{"compound": "zinc blende GaN", "space_group": "F-43m", "system": "wavelength: 193", "method": "HSE06 hybrid DFT", "refractive index at 193 nm on HSE06's bands": 2.66, "birefringence at 193 nm on HSE06's bands": 0.000}